Computed values

Crystal & Symmetry & Theory & Calculated Eg [eV] \\
\hline
Sr3LiAu2Sn3 & R32 & HSE06 & 0.0 \\